Calculated properties

amorphous ternary oxide containing gallium and zinc in a mole ratio of 2 to 1, O atom (bonded to 2 Ga and 1 Zn; to 1 Ga and 2 Zn without the defect; 2.89 Å from the defect) at interstitial H (charge -1; as a hydroxyl; nearest metals Zn at 2.6 Å, Zn at 2.6 Å, Zn at 2.6 Å, Zn at 2.7 Å and Zn at 2.7 Å) | HSE06 on r²SCAN geometries (remark: such values missed their lab check; a learned potential made the glass; metals trap two of the electrons, and in HSE06 such forms are almost never as stable as charge +1; includes a lasting rearrangement of the glass) | ¹⁷O quadrupole coupling constant (C_Q) 5.10 MHz
amorphous In-Ga-Zn-O (In:Ga:Zn = 5:1:6), O atom (bonded to 1 In and 3 Zn; 3.06 Å from the defect) at an O vacancy (charge +2; the missing O was bonded to 1 In, 1 Ga and 2 Zn; nearest metals Zn at 2.0 Å, Ga at 2.1 Å, In at 2.3 Å, Zn at 2.8 Å and Zn at 3.0 Å) | r2SCAN (remark: such values missed their lab check; a learned potential made the glass) | ¹⁷O quadrupole coupling constant (C_Q) 1.58 MHz | EFG tensor asymmetry 0.36
amorphous InGaZnO₄, O atom (bonded to 2 In, 1 Ga and 1 Zn; to 1 In, 1 Ga and 1 Zn without the defect; 3.63 Å from the defect) at an O vacancy (charge +2; the missing O was bonded to 1 In and 3 Zn; nearest metals Zn at 2.0 Å, In at 2.2 Å, Zn at 2.4 Å, Zn at 2.7 Å and Zn at 3.3 Å) | LAK on r²SCAN geometries (remark: such values missed their lab check; a learned potential made the glass; includes a lasting rearrangement of the glass) | ¹⁷O quadrupole coupling constant (C_Q) -2.96 MHz
amorphous In-Ga-Zn-O (In:Ga:Zn = 1:1:4), O atom (bonded to 1 In, 1 Ga and 2 Zn; 3.66 Å from the defect) at interstitial H (charge -1; as a hydroxyl; nearest metals Zn at 2.4 Å, Zn at 2.5 Å, Ga at 2.5 Å, Ga at 2.8 Å and In at 3.2 Å) | LAK on r²SCAN geometries (remark: such values missed their lab check; a learned potential made the glass; it may ionize in a larger cell; metals trap two of the electrons, and in HSE06 such forms are almost never as stable as charge +1; includes a lasting rearrangement of the glass; the sign means little, as η is near 1) | ¹⁷O quadrupole coupling constant (C_Q) -2.42 MHz
amorphous ternary oxide containing indium and zinc in a mole ratio of 1 to 3, O atom (bonded to 2 In and 2 Zn; 3.41 Å from the defect) at interstitial H (charge -1; as H on metal; nearest metals Zn at 1.7 Å, In at 1.9 Å, Zn at 2.6 Å, Zn at 2.8 Å and Zn at 3.2 Å) | r2SCAN (remark: such values missed their lab check; a learned potential made the glass; usually not the lowest form at this charge) | ¹⁷O quadrupole coupling constant (C_Q) 2.13 MHz | EFG tensor asymmetry 0.82
amorphous In-Ga-Zn-O (In:Ga:Zn = 10:1:1), O atom (bonded to 2 In and 1 Zn; 3.66 Å from the defect) at an O vacancy (charge +2; the missing O was bonded to 3 In and 1 Zn; nearest metals Zn at 2.1 Å, In at 2.2 Å, In at 2.3 Å, In at 2.3 Å and Ga at 3.4 Å) | r2SCAN (remark: such values missed their lab check; a learned potential made the glass) | ¹⁷O quadrupole coupling constant (C_Q) 4.98 MHz | EFG tensor asymmetry 0.71
amorphous In-Ga-Zn-O (In:Ga:Zn = 2:1:1), O atom (bonded to 2 In and 1 Ga; 3.14 Å from the defect) at interstitial H (charge -1; as a hydroxyl; nearest metals Ga at 2.4 Å, In at 2.5 Å, In at 2.6 Å, Zn at 2.7 Å and In at 3.0 Å) | r2SCAN (remark: such values missed their lab check; a learned potential made the glass; it may ionize in a larger cell; metals trap two of the electrons, and in HSE06 such forms are almost never as stable as charge +1) | ¹⁷O quadrupole coupling constant (C_Q) 5.16 MHz | EFG tensor asymmetry 0.71
amorphous In-Ga-Zn-O (In:Ga:Zn = 5:1:3), O atom (bonded to 3 In and 1 Zn at 1.94 to 2.23 Å), quenched structure 4, no defects | HSE06 on r²SCAN geometries (remark: such values missed their lab check; a learned potential made the glass) | ¹⁷O quadrupole coupling constant (C_Q) -2.12 MHz
amorphous In-Ga-Zn-O (In:Ga:Zn = 1:2:1), O atom (bonded to 3 Ga; 3.39 Å from the defect) at interstitial H (charge +1; as a hydroxyl; nearest metals Zn at 2.4 Å, Zn at 2.5 Å, Zn at 2.7 Å, Ga at 3.1 Å and Ga at 3.1 Å) | LAK on r²SCAN geometries (remark: such values missed their lab check; a learned potential made the glass) | ¹⁷O quadrupole coupling constant (C_Q) 5.13 MHz
amorphous In-Ga-Zn oxide (In:Ga:Zn = 1:3:6), O atom (bonded to 1 Ga and 2 Zn at 1.84 to 1.89 Å), defect-free, quenched sample 3 | r2SCAN (remark: such values missed their lab check; a learned potential made the glass) | ¹⁷O quadrupole coupling constant (C_Q) 5.62 MHz | EFG tensor asymmetry 0.20
amorphous ternary oxide containing indium and gallium in a mole ratio of 1 to 1, O atom (bonded to 3 In and 1 Ga; 2.94 Å from the defect) at an O vacancy holding one H (charge -1; as H on metal; the missing O was bonded to 1 In and 2 Ga; nearest metals Ga at 1.9 Å, Ga at 2.0 Å, In at 2.2 Å, In at 3.1 Å and Ga at 3.2 Å) | r2SCAN (remark: such values missed their lab check; a learned potential made the glass; it may ionize in a larger cell; metals trap two of the electrons, and in HSE06 such forms are almost never as stable as charge +1) | ¹⁷O quadrupole coupling constant (C_Q) 2.14 MHz | EFG tensor asymmetry 0.56
amorphous In-Ga-Zn oxide (In:Ga:Zn = 3:1:2), O atom (bonded to 1 In, 1 Ga and 1 Zn; 2.99 Å from the defect) at interstitial H (charge -1; as H on metal; nearest metals Ga at 1.6 Å, In at 2.2 Å, Zn at 3.2 Å, Zn at 3.3 Å and Zn at 3.3 Å) | r2SCAN (remark: such values missed their lab check; a learned potential made the glass; usually not the lowest form at this charge) | ¹⁷O quadrupole coupling constant (C_Q) 3.85 MHz | EFG tensor asymmetry 0.75
amorphous ternary oxide containing indium and gallium in a mole ratio of 2 to 1, O atom (bonded to 2 In and 1 Ga; 3.61 Å from the defect) at an O vacancy holding one H (charge +1; as H on metal; the missing O was bonded to 1 In and 2 Ga; nearest metals Ga at 2.1 Å, Ga at 2.5 Å, In at 3.1 Å, Ga at 3.2 Å and Ga at 3.6 Å) | HSE06 on r²SCAN geometries (remark: such values missed their lab check; a learned potential made the glass) | ¹⁷O quadrupole coupling constant (C_Q) 6.17 MHz
amorphous In-Ga-Zn oxide (In:Ga:Zn = 4:2:3), O atom (bonded to 4 In at 2.10 to 2.46 Å), defect-free, quenched sample 2 | HSE06 on r²SCAN geometries (remark: such values missed their lab check; a learned potential made the glass) | ¹⁷O quadrupole coupling constant (C_Q) 3.45 MHz
amorphous In-Ga-Zn oxide (In:Ga:Zn = 2:1:2), O atom (bonded to 1 In and 2 Ga; 1.61 Å from the defect) at interstitial H (charge -1; as a hydroxyl; nearest metals Zn at 2.4 Å, Ga at 2.5 Å, Ga at 2.6 Å, In at 2.8 Å and Ga at 2.8 Å) | LAK on r²SCAN geometries (remark: such values missed their lab check; a learned potential made the glass; the structure isn't a minimum in HSE06; it may ionize in a larger cell; metals trap two of the electrons, and in HSE06 such forms are almost never as stable as charge +1; includes a lasting rearrangement of the glass) | ¹⁷O quadrupole coupling constant (C_Q) -3.38 MHz
amorphous In-Ga-Zn oxide (In:Ga:Zn = 4:1:1), O atom (bonded to 2 In and 1 Ga; 2.97 Å from the defect) at interstitial H (charge -1; as H on metal; nearest metals In at 1.9 Å, Zn at 2.0 Å, In at 2.0 Å, Ga at 3.2 Å and In at 3.5 Å) | r2SCAN (remark: such values missed their lab check; a learned potential made the glass; usually not the lowest form at this charge) | ¹⁷O quadrupole coupling constant (C_Q) 5.79 MHz | EFG tensor asymmetry 0.38